We ran DFT-r2SCAN on La substituting for Sr in Sr2CoNbO6 (Fm-3m) (1 in 8) (remark: doubtful: the cells may be in different spin or electronic states, so their differences needn't come from the stated change) and found that its net spin moment of the cell is 15 μB.
When a Cd-on-Ir substitution (Cd_{Ir}) in Ca₄IrO₆ (R3̄c) (1 in 4) is calculated with DFT-PBEsol, the net spin moment of the cell is 5 μB and the largest spin moment on one atom is 0.814 μB.
When Ni substituting for Ta (site 1 of 2) in BiTaO4 (P-1) (1 in 4) is calculated with MS-PBEl, the net spin moment of the cell is 1 μB and the largest spin moment on one atom is 0.270 μB.
We ran DFT-PBEsol on a neutral vacant vanadium site (Va_{V}) in BaV₂F₆ (P3̄1m) (27-atom cell) (remark: not the ground state) and found that its net spin moment of the cell is 13 μB and its largest spin moment on one atom is 2.204 μB.
When Zn substituting for B (site 1 of 6) in B8N3P4As (Pmm2) (6.25% Zn) is calculated with DFT (LDA) (remark: doubtful), the net spin moment of the cell is 0.002 μB and the largest spin moment on one atom is 0.000 μB.
When a neutral vacant P site (Va_{P}) in Al₇P₂As₅ (Imm2) (28-atom cell) is calculated with rMS-RPBEl, the net spin moment of the cell is 1.002 μB and the largest spin moment on one atom is 0.068 μB.
We ran DFT-r2SCAN on a Co-on-Ge substitution (Co_{Ge}) in alpha-PbO2-type germanium dioxide (1 in 8) and found that its net spin moment of the cell is 5 μB and its largest spin moment on one atom is 3.212 μB.
We ran DFT-r2SCAN on an As-on-S substitution (As_{S}) (site 1 of 2) in Zn₃S₂Te (Cc) (1 in 12) (remark: doubtful: the moment doesn't fit the electron count, so bands are partly filled on this k-mesh) and found that its net spin moment of the cell is 0.889 μB and its largest spin moment on one atom is 0.187 μB.
When a neutral P vacancy in InGa3PAs3 (Pmm2) (32-atom cell) is calculated with Hartree-Fock, the net spin moment of the cell is 1 μB and the largest spin moment on one atom is 0.170 μB.
We ran DFT-PBEsol on a neutral vacant P site (Va_{P}) (next to 3 Al and 1 In) in In₂AlP₃ (P2₁) (24-atom cell) (remark: doubtful) and found that its net spin moment of the cell is 0.220 μB and its largest spin moment on one atom is 0.029 μB.
When a Si-on-B substitution (Si_{B}) (site 1 of 2) in BS₂ (boron disulfide) (P2₁/c) (1 in 16) is calculated with r²SCAN+D3(BJ)-ATM, the net spin moment of the cell is 1 μB and the largest spin moment on one atom is 0.135 μB.
When an Ag-on-Mg substitution (Ag_{Mg}) (site 1 of 2) in MgCdTe₂ (R3m) (1 in 8) is calculated with DFT-HSE06 (remark: doubtful), the net spin moment of the cell is 0.000 μB and the largest spin moment on one atom is 0.000 μB.
When B substituting for C (site 1 of 2) in NaLaC2O6 (Pmc21) (1 in 8) is calculated with OFR2 (remark: doubtful), the net spin moment of the cell is 1 μB.
When a Si-on-B substitution (Si_{B}) in HZn₂BO₄ (P2₁) (25% Si) is calculated with SOGGA, the net spin moment of the cell is 1 μB and the largest spin moment on one atom is 0.207 μB.
When a Fe-on-Ru substitution (Fe_{Ru}) in NaRuF₆ (R3̄) (1 in 4) is calculated with DFT-r2SCAN (remark: doubtful: it relaxed to a cell whose proportions differ from the given one's by over 8%), the net spin moment of the cell is 12 μB and the largest spin moment on one atom is 2.507 μB.
When a Mg-on-Na substitution (Mg_{Na}) (site 1 of 2) in KNa₂LaCl₆ (R3) (1 in 6) is calculated with DFT-PBEsol (remark: doubtful: the moment doesn't fit the electron count, so bands are partly filled on this k-mesh), the net spin moment of the cell is 0.814 μB and the largest spin moment on one atom is 0.297 μB.
When a neutral vacant H site (Va_{H}) in FrAsH (C2/m) (36-atom cell) is calculated with MS1, the net spin moment of the cell is 1 μB and the largest spin moment on one atom is 0.221 μB.
We ran DFT-r2SCAN on a P-on-Se substitution (P_{Se}) (site 2 of 3) in Ba₂Se₃S (P1) (1 in 18) and found that its net spin moment of the cell is 1 μB and its largest spin moment on one atom is 0.297 μB.
We ran DFT-PBEsol on Pb substituting for Ga (site 1 of 2) in MnGa2S2Se2 (C2) (1 in 10) and found that its net spin moment of the cell is 24 μB and its largest spin moment on one atom is 4.127 μB.
When a Co-on-Zr substitution (Co_{Zr}) in ZrGeO₄ (zirconium germanate) (I4₁/a) (25% Co) is calculated with PBEsol+SOC, the net spin moment of the cell is 4.994 μB, the largest spin moment on one atom is 3.027 μB and the largest orbital moment on one atom, in size is 0.069 μB.
When N substituting for O (4-fold site) in In6WO12 (R-3) (8.33% N) is calculated with DFT-PBEsol, the net spin moment of the cell is 1 μB and the largest spin moment on one atom is 0.465 μB.
When a Pt-on-Au substitution (Pt_{Au}) in AuPO₄ (gold(III) phosphate) (C2/c) (1 in 6) is calculated with DFT-r2SCAN, the net spin moment of the cell is 1 μB and the largest spin moment on one atom is 0.505 μB.
When a neutral vacant F site (Va_{F}) in ScOF (scandium oxyfluoride) (Fddd) (48-atom cell) is calculated with DFT (LDA), the net spin moment of the cell is 1 μB and the largest spin moment on one atom is 0.292 μB.
When a Te-on-Ru substitution (Te_{Ru}) in B20 ruthenium monosilicide (1 in 16) is calculated with DFT-PBEsol (remark: doubtful: the moment doesn't fit the electron count, so bands are partly filled on this k-mesh), the net spin moment of the cell is 0.765 μB and the largest spin moment on one atom is 0.078 μB.
We ran rVV10 on a Fe-on-Bi substitution (Fe_{Bi}) (3-fold site) in laitakarite (Bi₄Se₃) (6.25% Fe) (remark: doubtful) and found that its net spin moment of the cell is 2.926 μB.
We ran r²SCAN+D3(BJ) on a neutral Ru-on-Sr antisite defect (Ru_{Sr}) in Sr₂ScRuO₆ (R3̄) (30-atom cell) (remark: not the ground state) and found that its net spin moment of the cell is 7 μB and its largest spin moment on one atom is 1.702 μB.
When Rh substituting for Zr in c-Zr3N4 (I-43d) (16.7% Rh) is calculated with DFT-PBEsol (remark: doubtful: the moment doesn't fit the electron count, so bands are partly filled on this k-mesh), the net spin moment of the cell is 0.894 μB and the largest spin moment on one atom is 0.328 μB.
When a neutral vacant As site (Va_{As}) in InAl₃P₃As (Cm) (48-atom cell) is calculated with DFT (LDA) (remark: doubtful: the moment doesn't fit the electron count, so bands are partly filled on this k-mesh), the net spin moment of the cell is 0.745 μB and the largest spin moment on one atom is 0.179 μB.
When a Ru-on-Mo substitution (Ru_{Mo}) in 2H-molybdenum diselenide (1 in 8) is calculated with rVV10 (remark: doubtful: the moment doesn't fit the electron count, so bands are partly filled on this k-mesh), the net spin moment of the cell is 1.25 μB and the largest spin moment on one atom is 0.467 μB.
When a Zn-on-Al substitution (Zn_{Al}) in NaAlF₄ (sodium tetrafluoroaluminate) (P2₁/m) (1 in 4) is calculated with DFT-r2SCAN, the net spin moment of the cell is 1 μB and the largest spin moment on one atom is 0.239 μB.
We ran DFT-r2SCAN on a neutral O vacancy in V2OF4 (P-1) (28-atom cell) and found that its net spin moment of the cell is 18 μB and its largest spin moment on one atom is 2.290 μB.
We ran DFT-PBEsol on a neutral Zn vacancy (site 3 of 3) in Mg2Zn3Se3Te2 (Cm) (30-atom cell) (remark: doubtful) and found that its net spin moment of the cell is 0.398 μB and its largest spin moment on one atom is 0.073 μB.